Simulation summary

tetragonal CrIr (space group P4/mmm, tetragonal), (101) surface, 8.6 Å slab by r2SCAN (remark: doubtful: the cells may be in different spin or electronic states, so their differences needn't come from the stated change) → mean density of states in a window of roughly ±0.2 eV centred on E_F 0.971 states/eV per atom
tetragonal Rh₃Sn (space group I4/mmm, tetragonal), (100) surface, 5.9 Å slab by PBEsol → mean density of states in a window of roughly ±0.2 eV centred on E_F 1.071 states/eV per atom
tetragonal TiV₃ (space group P4/nmm, tetragonal), (100) surface, 6.0 Å slab by PBEsol → mean density of states in a window of roughly ±0.2 eV centred on E_F 1.650 states/eV per atom
Sc₂InN, thin film exposing the (10-10) face, thickness: approx. 14 Å, indexing: ordered cell, substitution: Ga for outermost In by PBEsol → mean density of states in a window of roughly ±0.2 eV centred on E_F 0.686 states/eV per atom